Computed values

compound  symmetry  case  method  remark  result
NbFeB$_{4}$  P6/mmm, hexagonal  neutral Nb monovacancy (V$_{Nb}$), 24 atoms/cell  LDA  -  DOS near E$_{F}$ (about ±0.4 eV) 0.555 states/eV per atom
Ni2SiO4  Fd-3m  W substituting for Ni, 25% W  LDA+U  doubtful: the moment doesn't fit the electron count, so bands are partly filled on this k-mesh  total magnetization of the cell 7.658 μ_B; largest atomic spin magnetic moment 1.845 μ_B
La$_{2}$Rh$_{4}$Ga$_{3}$Al  C222, orthorhombic  Si substituting for Ga (Si$_{Ga}$) (5-fold site), 1 out of 9  HSE06  -  DOS near E$_{F}$ (about ±0.4 eV) 0.410 states/eV per atom
NbVB  I4/mmm  -  PBEsol  -  bulk elastic modulus 250 GPa
Zn$_{2}$TaNb$_{3}$N$_{8}$  R-3m, rhombohedral  -  PBEsol  doubtful: the cell and its end members may not have kept one structure  mixing energy relative to ZnTa$_{2}$N$_{4}$ and ZnNb$_{2}$N$_{4}$ in the Fd-3m structure 0.639 meV per atom
PdSiS$_{3}$  C2/m, monoclinic  -  r²SCAN+rVV10  -  strong-absorption edge at α = 10 × 10⁴ cm⁻¹ 2.117 eV; 589 nm reflectivity 31.18 %; refractive index at 589 nm 3.467; extinction coefficient κ (λ = 589 nm) 0.444; refractive index at 193 nm 2.535; extinction coefficient κ (λ = 193 nm) 1.554
Y3Rh2AuIn3  P-62m  -  r²SCAN+SOC  -  DOS near E$_{F}$ (about ±0.4 eV) 0.590 states/eV per atom
Sc$_{5}$GeS$_{4}$  I4/m, tetragonal  (110) face, 11.7 Å thick film  PBEsol  -  surface energy per unit area 1.0 J m-2
Ru$_{2}$Co$_{2}$CuAl$_{5}$  P4/mmm, tetragonal  (101) face, 11.6 Å thick film  HSE06  -  DOS near E$_{F}$ (about ±0.2 eV) 0.201 states/eV per atom; largest atomic spin magnetic moment 1.998 μ_B
ReB2-type RuB$_{2}$  P6$_{3}$/mmc, hexagonal  (11-20) face, 8.7 Å thick film  r2SCAN  -  work function Φ 5.2 eV
Ba2V5O9  P4/mmm  P substituting for O (site 4 of 4), 1 in 18  PBEsol  -  DOS near E$_{F}$ (about ±0.4 eV) 0.415 states/eV per atom
Y$_{4}$SnC$_{2}$Bi  P-6m2, hexagonal  -  PBEsol  -  elastic stiffness constant C$_{33}$ 154.8 GPa; elastic stiffness constant C$_{44}$ 45.39 GPa; Poisson's ratio (Hill) 0.254; longitudinal acoustic velocity (polycrystalline average) 4.741 km s⁻¹; polycrystalline shear wave velocity 2.723 km s⁻¹; Debye temperature from elastic constants 321.6 K